Simulation summary

- CaIrNiP2 (I-4m2), (100) surface, 9.9 Å film: HSE06 (remark: doubtful: it includes the strain energy of another functional's geometry) surface energy 0.99 J/m2
- (010)-oriented Ag6Au2Sb surface (#71), 4.3 Å film: HISS (remark: doubtful: it includes the strain energy of another functional's geometry) surface energy 0.87 J/m2
- (010)-oriented AlIrLa surface (#62), 4.2 Å film: optPBE-vdW (remark: doubtful: it includes the strain energy of another functional's geometry) surface energy 1.03 J/m2
- (111)-oriented Ga6NiLa2 surface (#225), 20.4 Å film: r²SCAN surface energy 1.18 J/m2
- SrCaPdGa (Amm2), (010) surface, 10.9 Å film: PET-OMat-S (machine-learned potential) surface energy 0.59 J/m2
- CdVO3 (Pnma), (100) surface, 21.4 Å film: HSE06 surface energy 0.65 J/m2
- (11-20)-oriented Al4Co3 surface (#160), 6.8 Å film: r²SCAN (remark: doubtful) surface energy 1.53 J/m2
- (11-20)-oriented ordered Mg0.2Zn0.8S0.6Te0.4 surface (#160), 6.0 Å film: LDA (remark: doubtful: it includes the strain energy of another functional's geometry) surface energy 0.44 J/m2
- (100)-oriented AlGaZn2La surface (#44), 10.5 Å film: r2SCAN+SOC surface energy 1.29 J/m2
- (311)-oriented InPd3 surface (#221), 6.0 Å film: r2SCAN+SOC (remark: doubtful: it includes the strain energy of another functional's geometry) surface energy 1.48 J/m2
- (110)-oriented Al3Zn surface (#123), 8.0 Å film: WC (remark: doubtful: it includes the strain energy of another functional's geometry) surface energy 1.04 J/m2
- (100)-oriented HgAg2GeTe4 surface (#121), 12.7 Å film: r²SCAN surface energy 0.35 J/m2
- (001)-oriented InPt6Mg5 surface (#71), 6.3 Å film: optPBE-vdW surface energy 1.51 J/m2
- (100)-oriented Mo6WNb2 surface (#12), 6.1 Å film: HSE06 (remark: doubtful: it includes the strain energy of another functional's geometry) surface energy 3.47 J/m2
- (100)-oriented GaAg2BO4 surface (#82), 9.7 Å film: MACE-MPA-0 (machine-learned potential) surface energy 0.83 J/m2
- (100)-oriented BiTi2 surface (#139), 8.1 Å film: HSE06 (remark: doubtful: it includes the strain energy of another functional's geometry) surface energy 1.37 J/m2
- (100)-oriented Th2NSbO surface (#119), 10.0 Å film: PBEsol surface energy 1.47 J/m2
- (001)-oriented pyrite-type RuSe2 surface, 6.0 Å film: PET-MAD-S 1.6 (machine-learned potential) surface energy 1.06 J/m2
- (010)-oriented orthorhombic WP surface, 4.8 Å film: r2SCAN+SOC (remark: doubtful: it includes the strain energy of another functional's geometry) surface energy 2.06 J/m2
- (110)-oriented AuPdCa2 surface (#225), 10.0 Å film: r²SCAN surface energy 0.71 J/m2
- (11-20)-oriented AlTi4SiN2 surface (#187), 4.4 Å film: LDA (remark: doubtful: it includes the strain energy of another functional's geometry) surface energy 2.53 J/m2
- ZrPd2Sb (P63/mmc), (10-10) surface, 11.5 Å film: PET-MAD-S 1.6 (machine-learned potential) surface energy 1.52 J/m2
- Hf2Pt2InSb (I-42d), (110) surface, 8.9 Å film: PBEsol surface energy 1.88 J/m2
- Sr2V2O7 (C2/m), (110) surface, 5.9 Å film: LDA+U (remark: doubtful: it includes the strain energy of another functional's geometry) surface energy 0.76 J/m2